ZrSiO4 (I41/amd), La on Zr's site next to interstitial H, charge +2, spin 1, about C1 symmetry, nucleus: La with 8 O at 2.32 to 2.48 Å and 1 H at 2.67 Å, part of the defect, 4.73 Å from the atom with the most spin by HSE06 hybrid DFT (remark: the defect's images may have set the spin's place; the isotropic part lacks core polarization) -> isotropic HFCC for lanthanum-139 21.4 MHz, b(¹³⁹La) (A∥ = a_iso + 2b) 7.77 MHz
sapphire (aluminum(III) oxide), pair made of C at the Al position and La at the Al position, charge 0, spin 1/2, about C1 symmetry, nucleus: La with 10 O at 2.11 to 2.97 Å, part of the defect, 3.17 Å from the atom with the most spin by HSE06 hybrid DFT (remark: the isotropic part lacks core polarization) -> isotropic HFCC for lanthanum-139 4.36 MHz, b(¹³⁹La) (A∥ = a_iso + 2b) 1.78 MHz